Computed values

With r²SCAN+D4, we obtain for RbKAuBi (P21/m) an electron effective mass m* of 0.49 m_e.

Calculations on orthorhombic V3MoSi2 (Fmm2) (at the lattice parameters of Ta3MoSi2) with DFT (r2SCAN) (remark: doubtful) yield a bulk resistivity at room temperature of 164.5 μΩ-cm.

With DFT-PBEsol, we obtain for tetragonal Cd5Se2Te3 (I-4m2) (remark: without LO-TO splitting) a highest-frequency Γ mode without LO–TO splitting of 178 1/cm.

With hybrid DFT (HSE06), we obtain for ScInS2 (R3m) (-2.4% biaxial strain in the (0001) plane) a lattice strain Δd/d0 of the (0001) planes of 1.036 %.

With BEEF-vdW, we obtain for orthorhombic Nb3Pd (Cmmm) an E_f of -0.16 eV per atom.

Calculations on tetragonal Ca2SiTe4 (I-42m) with GAM yield an electron effective mass m* of 0.73 m_e.

With DFT-PBEsol, we obtain for monoclinic RbKAs2F8 (C2) an average bond length from Rb to its 8 closest atoms of 2.967 Å.

Calculations on hexagonal MnAu5 (P-62m) (at 9 GPa) with DFT-PBEsol yield a lowest ω_opt(Γ) (< 0 if imaginary) of 61.59 1/cm.

With DFT-PBEsol, we obtain for trigonal Ta2WV2C5 (P3m1) an elastic stiffness coefficient c33 of 767.1 GPa, an elastic stiffness coefficient c44 of 87.40 GPa, a Poisson's ratio from the Hill-averaged bulk and shear moduli of 0.302, a longitudinal sound speed in the polycrystalline material of 6.692 km/s, a transverse acoustic velocity vT in polycrystalline form of 3.561 km/s and an elastic-constant Debye temperature TD of 545.6 K.

With DFT (r2SCAN), we obtain for rhombohedral In2GaB6 (R-3m) an E_f of 0.51 eV per atom.

With WC, we obtain for hexagonal Ti4C2GeAl (P-6m2) (remark: doubtful: it includes the strain energy of another functional's geometry) an E_f of -0.85 eV per atom.

With DFT (r2SCAN), we obtain for monoclinic Zn3CdHg2Se4Te2 (Cm) an average bond length from Cd to its 4 closest atoms of 2.661 Å and an average bond length from Zn to its 4 closest atoms of 2.554 Å.

With hybrid DFT (HSE06), we obtain for monoclinic Ca4Pd4ZnHg (C2/m) a density of states within about 0.2 eV of the Fermi energy of 0.353 states/eV per atom.

With DFT (LDA), we obtain for Au2AgGa (R-3m) an average volume per atom of 16.3 Å^3/atom.

With PET-MAD-S 1.6 (machine-learned potential), we obtain for trigonal SnGeSi6 (P3m1) an E_f of 0.10 eV per atom.

With DFT-PBEsol, we obtain for tetragonal Cd2SeTe (I-42d) an E_f of -0.47 eV per atom.

With PET-OMAD-S (machine-learned potential), we obtain for rhombohedral TiTa4 (R-3m) a lowest ω_opt(Γ) (< 0 if imaginary) of 80.50 1/cm.

Calculations on rhombohedral Mg2Pb2SnS5 (R3m) (-2.4% uniaxial deformation along [0001]) with DFT (r2SCAN) yield an E(ε) − E(0) of 3.243 meV atom⁻¹ and a uniaxial normal stress (compression negative) of -1.875 GPa.

With DFT-PBEsol, we obtain for monoclinic Cs2Na3LiBiAs (Pm) (remark: doubtful: two programs disagree under PBEsol; without LO-TO splitting) a highest-frequency Γ mode without LO–TO splitting of 278 1/cm.

With hybrid DFT (HSE06), we obtain for Sc2Co4BCSi2 (Amm2) an E_f of -0.39 eV per atom.

Calculations on ScHf2B6 (P6/mmm) with DFT-PBEsol yield an elastic stiffness coefficient c33 of 445.8 GPa, an elastic stiffness coefficient c44 of 254.8 GPa, a Poisson's ratio from the Hill-averaged bulk and shear moduli of 0.122, a longitudinal sound speed in the polycrystalline material of 8.008 km/s, a transverse acoustic velocity vT in polycrystalline form of 5.253 km/s and an elastic-constant Debye temperature TD of 802.3 K.

Calculations on tetragonal KNaCd2As2 (P4mm) with HISS+SOC yield a theoretical electronic band gap of 0.68 eV.

Calculations on rhombohedral HfSi5C6 (R3) with evGW@r²SCAN yield a theoretical minimum direct energy gap of 3.162 eV.

Calculations on monoclinic RbK2NaI4 (P2/m) with rev-vdW-DF2 yield an E_f of -1.72 eV per atom.

Calculations on tetragonal Hf2WAg (P4/mmm) with DFT (r2SCAN) yield a (ρλ)_ab of 11.31 10⁻¹⁶ Ω m² and an out-of-plane (c-axis) ρλ product of 11.00 10⁻¹⁶ Ω m².

With DFT-PBEsol, we obtain for monoclinic Y2Si2S7 (C2/m) an electron effective mass m* of 0.41 m_e.

Calculations on tetragonal K3TaO8 (I-42m) with DFT-PBEsol yield an elastic stiffness coefficient c33 of 44.60 GPa, an elastic stiffness coefficient c44 of 11.17 GPa, a Poisson's ratio from the Hill-averaged bulk and shear moduli of 0.302, a longitudinal sound speed in the polycrystalline material of 3.771 km/s, a transverse acoustic velocity vT in polycrystalline form of 2.007 km/s and an elastic-constant Debye temperature TD of 270.8 K.

With PET-OMat-S (machine-learned potential), we obtain for CdHg3Te4 (I-42m) (+2.25% shear strain between [001] and [110]) (remark: without LO-TO splitting) a highest-frequency Γ mode without LO–TO splitting of 136 1/cm.

With DFT (r2SCAN), we obtain for monoclinic MgZnGeSe2S2 (C2) a ⟨ε∞⟩ of 5.603 and a static refractive index n(0) averaged over directions of 2.367.

Calculations on tetragonal MgLa2N2 (I4/mmm) with PET-MAD-S 1.6 (machine-learned potential) (remark: without LO-TO splitting) yield a highest-frequency Γ mode without LO–TO splitting of 334 1/cm.

Calculations on tetragonal YScO2S (P4mm) with DSH yield a theoretical minimum direct energy gap of 5.308 eV.

Calculations on chalcopyrite LiInS2 (I-42d) with DFT (LDA) yield an E_f of -1.03 eV per atom.